Relaxed structures from a DFT study of B on Al's site at the As core of the 90° Shockley partial in AlAs (F-43m)

They can include metastable forms and reference structures, such as a clean host or a free molecule. Learned potentials proposed many of the starting structures, and made any amorphous part.

The defect in the dipole's cell (Al287As288B, charge -1, net moment 1 μB), relaxed in r2SCAN:
576
Lattice="19.6482 -19.728 0.0167 22.0094 19.728 -0.0284 0 0 16.0645" pbc="T T T"
Al 22.732 -16.021 0.013
As 15.671 -13.581 0.011
As 22.633 -13.559 0.01
Al 17.998 -12.745 0.012
As 10.989 -10.273 0.021
As 17.977 -10.278 0.01
As 24.902 -10.245 0.004
Al 20.302 -9.451 0.009
As 20.347 -6.987 0.011
As 27.241 -6.994 0.01
Al 22.669 -6.155 0.01
Al 29.553 -6.208 0.027
Al 8.609 -6.128 0.017
Al 15.72 -6.15 0.003
As 8.514 -3.671 0.018
As 15.855 -3.693 0
As 22.81 -3.691 0.01
As 29.643 -3.748 0.039
Al 3.807 -2.863 0.007
Al 18.218 -2.869 0.009
Al 25.141 -2.86 0.01
As 18.585 -0.426 0.003
Al 1.1 0.417 0.012
Al 7.93 0.403 0.04
Al 20.906 0.425 0
As 35.462 2.758 0.033
As 21.194 2.88 0.003
Al 23.526 3.714 0.007
Al 37.779 3.676 -0.009
Al 16.685 3.757 0.004
As 30.65 6.116 0.03
As 16.752 6.198 0.008
As 23.633 6.175 0.004
Al 19.045 7.009 0.002
Al 25.965 6.987 0.011
Al 32.989 6.963 0.002
As 12.151 9.426 -0.007
As 19.061 9.462 0.003
As 25.997 9.453 0.001
Al 14.46 10.198 0.016
Al 21.363 10.286 -0.004
Al 28.325 10.277 0.011
As 14.437 12.634 0.041
As 21.318 12.745 -0.013
As 28.296 12.744 -0.007
Al 16.69 13.537 0.031
Al 23.625 13.569 -0.013
Al 18.808 16.825 0.023
As 3.436 -0.415 0.072
Al 30.634 3.631 0.086
As 36.141 -3.723 0.209
Al 31.975 -3.046 0.2
Al 13.972 0.615 0.257
As 32.554 -0.664 0.684
Al 11.647 0.606 1.365
As 34.839 -0.902 1.769
As 12.258 -3.579 1.861
As 10.965 2.933 1.924
As 16.979 -16.848 2.013
Al 19.29 -16.014 2.018
As 19.174 -13.557 2.017
As 26.071 -13.514 1.993
Al 14.475 -12.77 2.02
Al 21.486 -12.732 2.016
As 14.477 -10.285 2.015
As 21.457 -10.273 2.014
As 28.354 -10.254 2.001
Al 16.813 -9.451 2.019
Al 30.669 -9.482 2.013
Al 9.828 -9.406 2.035
Al 23.765 -9.438 2.015
As 16.86 -6.98 2.024
As 23.803 -6.981 2.015
As 30.681 -7.036 2.024
As 9.84 -6.911 2.023
Al 19.2 -6.159 2.02
Al 26.116 -6.165 2.015
Al 12.192 -6.064 1.954
As 5.024 -3.67 2.025
As 19.342 -3.696 2.026
As 26.235 -3.705 2.017
B 35.111 -3.052 1.977
Al 21.687 -2.856 2.017
Al 28.552 -2.903 2.038
Al 14.703 -2.818 1.99
As 22.037 -0.405 2.002
As 28.896 -0.448 1.983
Al 17.544 0.408 2.039
Al 24.401 0.424 1.97
Al 39.325 0.43 1.968
As 4.228 2.875 2
As 17.766 2.869 2.012
As 24.697 2.879 2.003
Al 34.182 3.575 2.015
Al 20.068 3.709 2.016
Al 27.068 3.672 2.022
Al 6.492 3.763 1.965
Al 13.231 3.794 1.974
As 27.141 6.147 2.014
As 34.15 6.075 2.001
As 13.293 6.23 2.007
As 20.174 6.171 2.012
Al 8.721 7.029 1.961
Al 15.602 6.984 2.016
Al 22.485 7.001 2.013
Al 29.487 6.955 2.049
As 15.61 9.426 2.028
As 29.514 9.444 2.019
As 22.518 9.464 2.007
Al 17.902 10.254 2.012
Al 24.836 10.29 2.008
As 17.863 12.706 2.007
As 24.806 12.756 1.998
Al 20.151 13.546 1.996
Al 27.128 13.593 2.003
As 20.038 16.001 1.979
Al 22.321 16.851 1.978
As 21.993 19.305 1.984
Al 32.997 -6.288 2.088
Al 7.352 -2.793 2.06
As 15.268 -0.423 2.067
Al 4.644 0.426 2.055
As 31.765 2.788 2.124
As 33.167 -3.843 2.164
As 7.022 -0.343 2.18
Al 31.187 0.389 2.403
As 11.791 -0.391 3.679
As 36.144 -3.67 3.78
Al 11.2 -2.763 3.931
As 38.13 -0.42 3.918
Al 35.733 0.334 3.864
Al 18.806 16.853 3.92
As 20.444 -16.849 4.024
Al 22.745 -16.019 4.028
As 15.669 -13.585 4.022
As 22.634 -13.561 4.023
Al 17.997 -12.749 4.023
Al 24.933 -12.73 4.017
As 10.991 -10.284 4.035
As 17.98 -10.284 4.022
As 24.897 -10.276 4.019
Al 20.304 -9.455 4.022
Al 27.202 -9.469 4.011
Al 13.315 -9.407 4.015
As 20.352 -6.993 4.022
As 27.212 -7.026 4.02
As 13.338 -6.915 3.995
Al 29.522 -6.271 4.026
Al 22.671 -6.154 4.022
Al 15.699 -6.125 4.029
Al 8.682 -6.011 4.035
As 29.602 -3.851 4.01
As 15.804 -3.658 4.039
As 22.81 -3.695 4.021
As 8.71 -3.494 4.04
Al 3.785 -2.872 4.024
Al 18.19 -2.853 4.028
Al 25.136 -2.863 4.026
As 3.443 -0.419 4.016
As 25.453 -0.414 4.002
Al 1.123 0.424 3.998
Al 14.088 0.39 4.042
Al 20.919 0.423 4.034
Al 27.8 0.378 4.027
As 28.216 2.834 4.048
As 35.435 2.798 3.984
As 14.322 2.863 3.968
As 21.208 2.879 4.019
As 7.562 3.016 3.999
Al 16.62 3.685 4.011
Al 23.542 3.709 4.015
Al 37.772 3.674 3.98
Al 9.863 3.788 3.952
As 16.72 6.145 4.022
As 9.857 6.234 3.962
As 23.648 6.176 4.015
Al 32.988 6.949 4.018
Al 12.153 7.022 4.008
Al 19.021 6.977 4.019
Al 25.979 7 4.018
As 19.048 9.436 4.016
As 12.149 9.459 4.017
As 26.02 9.474 4.013
Al 14.465 10.208 4.042
Al 21.351 10.271 4.014
Al 28.353 10.317 4.02
As 21.309 12.731 4.005
As 28.357 12.806 4.007
Al 16.682 13.574 3.966
Al 23.615 13.559 4.002
As 23.488 16.017 3.99
Al 31.874 -3.018 4.139
As 18.576 -0.411 4.085
Al 30.619 3.604 4.139
As 30.649 6.096 4.076
As 14.447 12.64 4.079
Al 8.045 0.615 4.273
As 31.483 -0.653 4.564
Al 10.365 0.604 5.385
Al 35.123 -2.937 5.942
Al 39.301 0.42 5.94
As 10.977 2.938 5.939
As 16.951 -16.854 6.022
Al 19.273 -16.026 6.029
As 19.166 -13.565 6.033
As 26.063 -13.52 6.039
Al 14.506 -12.735 6.029
Al 21.481 -12.741 6.032
As 14.49 -10.262 6.019
As 21.45 -10.28 6.031
As 28.34 -10.27 6.02
Al 30.648 -9.49 6.042
Al 9.828 -9.41 6.042
Al 16.825 -9.444 6.028
Al 23.758 -9.446 6.024
As 30.642 -7.054 6.049
As 16.87 -6.981 6.023
As 23.792 -6.991 6.03
As 9.839 -6.915 6.039
Al 19.207 -6.161 6.028
Al 26.104 -6.181 6.028
Al 12.188 -6.065 6.024
As 5 -3.702 6.023
As 19.345 -3.703 6.025
As 26.223 -3.735 6.027
As 12.247 -3.577 6.025
Al 21.685 -2.863 6.026
Al 28.532 -2.913 6.003
Al 7.316 -2.811 6.031
As 28.953 -0.523 5.959
As 34.88 -0.476 5.962
As 22.033 -0.415 6.032
Al 24.358 0.432 6.016
As 4.216 2.877 6.026
As 17.743 2.864 6.024
As 24.68 2.886 6.03
Al 13.265 3.728 5.983
Al 20.059 3.696 6.022
Al 27.039 3.699 6.033
Al 34.261 3.657 6.036
Al 6.488 3.758 6.032
As 34.195 6.133 6.02
As 13.289 6.182 6.002
As 20.169 6.161 6.026
As 27.129 6.168 6.034
Al 8.716 7.013 5.982
Al 15.592 6.973 6.03
Al 22.483 6.99 6.022
As 15.607 9.42 6.047
As 22.513 9.454 6.021
As 29.509 9.457 6.034
Al 17.891 10.276 6.006
Al 24.832 10.278 6.02
As 17.843 12.74 5.978
As 24.794 12.74 6.01
Al 20.137 13.564 5.999
Al 27.115 13.57 6.009
As 19.978 16.023 5.951
Al 22.284 16.856 5.977
As 22.003 19.318 5.973
Al 32.943 -6.289 6.096
Al 14.663 -2.797 6.066
As 6.748 -0.411 6.103
Al 4.476 0.414 6.062
Al 17.375 0.416 6.077
Al 29.474 6.974 6.061
As 32.918 -3.858 6.159
As 14.989 -0.35 6.189
As 31.93 2.8 6.158
Al 32.622 0.415 6.389
As 10.219 -0.407 7.683
Al 10.833 -2.788 7.939
Al 27.83 0.396 7.924
Al 35.997 0.4 7.914
As 20.429 -16.854 8.039
Al 22.729 -16.023 8.044
As 15.679 -13.558 8.042
As 22.631 -13.56 8.04
Al 18.006 -12.734 8.043
Al 24.921 -12.697 8.033
As 17.979 -10.27 8.041
As 24.898 -10.248 8.035
Al 13.322 -9.436 8.032
Al 20.304 -9.449 8.04
Al 27.209 -9.449 8.027
As 13.366 -6.96 8.01
As 20.344 -6.987 8.041
As 27.233 -6.997 8.037
Al 15.718 -6.152 8.034
Al 22.665 -6.157 8.037
As 36.267 -3.786 7.971
As 15.852 -3.694 8.031
As 22.799 -3.697 8.037
As 29.608 -3.748 8.046
Al 3.793 -2.865 8.035
Al 18.215 -2.872 8.038
Al 25.125 -2.86 8.021
As 18.578 -0.428 8.031
As 25.464 -0.411 8.019
As 38.292 -0.436 7.989
Al 1.102 0.417 8.043
Al 20.897 0.425 8.023
As 28.214 2.846 8.031
As 35.474 2.829 8.04
As 7.626 2.878 8.012
As 21.193 2.88 8.036
As 14.402 3.014 8.018
Al 23.526 3.712 8.035
Al 37.794 3.707 8.017
Al 9.881 3.767 7.954
Al 16.686 3.756 8.034
As 9.852 6.212 7.984
As 16.752 6.199 8.038
As 23.632 6.174 8.037
Al 12.158 6.985 8.011
Al 19.043 7.02 8.029
Al 25.964 6.989 8.042
Al 32.983 6.952 8.03
As 12.152 9.424 8.019
As 19.051 9.478 8.022
As 25.995 9.455 8.035
Al 21.357 10.291 8.023
Al 28.325 10.275 8.043
As 28.294 12.743 8.027
As 21.307 12.752 8.011
Al 16.714 13.498 8.01
Al 23.617 13.572 8.014
As 23.483 16.03 7.992
Al 18.874 16.827 7.997
As 10.988 -10.281 8.052
Al 29.541 -6.205 8.052
Al 8.607 -6.129 8.05
As 8.511 -3.672 8.052
As 3.436 -0.416 8.102
Al 7.928 0.402 8.071
Al 30.613 3.601 8.118
As 30.646 6.095 8.065
Al 14.454 10.219 8.054
As 14.43 12.663 8.091
Al 31.92 -3.014 8.222
Al 13.974 0.614 8.286
As 32.462 -0.606 8.718
Al 11.649 0.605 9.395
As 34.761 -0.617 9.771
As 12.257 -3.581 9.893
As 16.977 -16.843 10.045
As 19.174 -13.557 10.049
As 26.063 -13.525 10.025
Al 21.486 -12.735 10.048
As 14.475 -10.283 10.047
As 21.453 -10.276 10.046
As 28.335 -10.276 10.031
Al 30.651 -9.523 10.041
Al 23.76 -9.444 10.046
As 30.642 -7.092 10.045
As 23.792 -6.988 10.046
Al 26.103 -6.178 10.041
Al 12.191 -6.066 9.987
As 26.201 -3.718 10.037
Al 35.148 -3.044 10.029
Al 21.677 -2.861 10.046
Al 28.509 -2.924 10.043
Al 14.703 -2.819 10.022
As 28.812 -0.464 9.982
As 21.981 -0.408 10.049
Al 24.319 0.432 10.012
Al 39.341 0.435 10.006
As 4.223 2.869 10.032
As 10.966 2.931 9.955
As 17.766 2.869 10.043
As 24.682 2.882 10.044
Al 34.19 3.576 10.049
Al 20.065 3.715 10.046
Al 27.052 3.683 10.046
Al 6.486 3.755 9.996
Al 13.232 3.794 10.005
As 34.146 6.075 10.034
As 13.293 6.23 10.038
As 20.169 6.18 10.042
Al 8.712 7.012 9.991
Al 15.601 6.986 10.045
Al 22.482 7.006 10.043
As 22.511 9.47 10.037
Al 17.9 10.264 10.042
Al 24.83 10.295 10.039
As 17.857 12.718 10.036
As 24.796 12.761 10.029
Al 20.148 13.55 10.028
Al 27.121 13.594 10.034
As 20.025 16.006 10.014
Al 22.313 16.847 10.013
As 22.003 19.304 10.02
Al 19.289 -16.014 10.05
Al 14.475 -12.766 10.052
Al 16.813 -9.45 10.051
Al 9.828 -9.411 10.066
As 16.857 -6.981 10.056
As 9.84 -6.915 10.055
Al 32.932 -6.309 10.138
Al 19.197 -6.161 10.051
As 5.011 -3.67 10.056
As 19.334 -3.699 10.059
Al 7.344 -2.794 10.092
As 15.268 -0.423 10.1
Al 4.642 0.422 10.087
Al 17.544 0.407 10.071
As 27.135 6.155 10.05
Al 29.485 6.95 10.078
As 15.61 9.428 10.056
As 29.514 9.441 10.052
As 7.021 -0.344 10.212
As 31.758 2.771 10.174
As 32.893 -3.874 10.259
Al 31.06 0.395 10.465
As 11.792 -0.391 11.71
As 38.126 -0.427 11.941
Al 35.75 0.406 11.895
Al 24.927 -12.741 12.049
Al 27.189 -9.492 12.043
Al 13.315 -9.408 12.049
As 13.337 -6.917 12.028
As 29.492 -3.92 12.037
Al 25.12 -2.876 12.049
Al 11.199 -2.763 11.962
As 25.394 -0.419 12.033
Al 1.128 0.422 12.034
Al 27.704 0.406 11.955
As 35.45 2.848 12.038
As 14.321 2.863 12
As 7.561 3.012 12.031
Al 16.621 3.684 12.042
Al 23.531 3.718 12.049
Al 37.79 3.695 12.019
Al 9.863 3.783 11.984
As 9.855 6.229 11.994
As 23.642 6.183 12.049
Al 12.153 7.013 12.041
As 12.147 9.449 12.048
As 26.016 9.48 12.044
Al 21.346 10.276 12.048
Al 28.351 10.319 12.049
As 21.301 12.736 12.042
As 28.355 12.807 12.036
Al 23.609 13.561 12.038
As 23.471 16.019 12.035
Al 18.867 16.846 12.017
As 20.44 -16.852 12.058
Al 22.742 -16.024 12.061
As 15.676 -13.57 12.055
As 22.628 -13.567 12.056
Al 18.003 -12.742 12.055
As 10.991 -10.288 12.07
As 17.981 -10.279 12.055
As 24.885 -10.289 12.051
Al 20.304 -9.455 12.055
As 27.186 -7.053 12.051
As 20.348 -6.994 12.055
Al 29.502 -6.338 12.053
Al 22.666 -6.159 12.053
Al 15.698 -6.126 12.063
Al 8.681 -6.011 12.065
As 36.268 -3.765 12.099
As 15.803 -3.659 12.073
As 22.798 -3.7 12.054
As 8.708 -3.494 12.069
Al 3.774 -2.875 12.061
Al 18.188 -2.855 12.064
As 3.445 -0.421 12.052
As 18.562 -0.411 12.127
Al 14.089 0.39 12.075
Al 20.897 0.427 12.084
As 28.207 2.837 12.076
As 21.201 2.883 12.054
As 16.721 6.144 12.05
As 30.646 6.097 12.112
Al 32.99 6.944 12.055
Al 19.018 6.987 12.053
Al 25.973 7.007 12.051
As 19.04 9.45 12.056
Al 14.461 10.203 12.07
As 14.448 12.636 12.102
Al 16.714 13.509 12.058
Al 30.62 3.609 12.177
Al 31.707 -3.047 12.261
Al 8.044 0.613 12.305
As 31.199 -0.631 12.801
Al 10.365 0.603 13.417
As 28.9 -0.614 13.834
As 34.84 -0.496 13.934
Al 39.298 0.417 13.963
As 10.976 2.937 13.972
Al 13.264 3.727 14.017
As 13.287 6.18 14.038
Al 8.715 7.007 14.015
As 24.795 12.741 14.042
Al 20.142 13.561 14.049
Al 27.116 13.57 14.04
Al 22.287 16.855 14.045
As 22.001 19.316 14.006
As 16.952 -16.857 14.058
Al 19.273 -16.027 14.064
As 19.164 -13.567 14.066
As 26.061 -13.524 14.072
Al 14.508 -12.735 14.066
Al 21.479 -12.744 14.066
As 14.491 -10.262 14.053
As 21.446 -10.283 14.065
As 28.337 -10.276 14.053
Al 23.755 -9.453 14.059
Al 30.647 -9.504 14.076
Al 9.828 -9.408 14.074
Al 16.826 -9.444 14.062
As 30.639 -7.068 14.083
As 16.871 -6.981 14.057
As 23.783 -6.999 14.064
As 9.839 -6.914 14.07
Al 32.943 -6.314 14.121
Al 19.208 -6.161 14.063
Al 26.096 -6.206 14.065
Al 12.188 -6.065 14.056
As 26.184 -3.754 14.068
As 5.002 -3.702 14.054
As 19.347 -3.703 14.061
As 12.247 -3.576 14.057
Al 28.502 -3.036 14.052
Al 35.118 -2.954 14.129
Al 21.688 -2.862 14.065
Al 7.317 -2.811 14.061
Al 14.663 -2.797 14.1
As 6.749 -0.411 14.138
As 22.037 -0.413 14.074
Al 4.477 0.414 14.097
Al 17.369 0.417 14.119
Al 24.359 0.44 14.061
As 4.216 2.875 14.058
As 17.741 2.865 14.058
As 24.676 2.892 14.062
Al 20.055 3.699 14.057
Al 27.031 3.703 14.061
Al 34.274 3.656 14.096
Al 6.488 3.756 14.064
As 34.198 6.132 14.063
As 20.167 6.163 14.057
As 27.129 6.17 14.064
Al 15.593 6.966 14.059
Al 22.48 6.993 14.056
Al 29.473 6.982 14.092
As 15.609 9.411 14.073
As 22.513 9.456 14.052
As 29.507 9.463 14.064
Al 17.893 10.269 14.069
Al 24.831 10.279 14.053
As 17.85 12.732 14.081
As 19.981 16.021 14.059
As 32.907 -3.88 14.181
As 14.984 -0.349 14.225
As 31.941 2.804 14.199
Al 32.628 0.418 14.486
As 10.221 -0.406 15.716
As 13.368 -6.958 16.043
Al 10.834 -2.787 15.971
As 25.571 -0.413 16.006
As 38.277 -0.439 16.005
Al 35.952 0.3 15.956
Al 27.961 0.415 15.991
As 7.626 2.879 16.046
As 28.241 2.862 16.045
Al 9.881 3.768 15.987
As 9.851 6.213 16.019
Al 12.157 6.986 16.047
As 23.504 16.028 16.036
As 20.432 -16.853 16.073
Al 24.924 -12.695 16.067
Al 13.324 -9.432 16.066
Al 27.214 -9.447 16.063
As 14.4 3.014 16.052
